Calculated properties

Zn16GeSi16Sb31 (C2), (001) surface by DFT-r2SCAN → γ_surf 0.70 J m⁻²
In32P31F(1 1 0) surface (P-43m) by r2SCAN+rVV10 → γ_surf 0.79 J m⁻²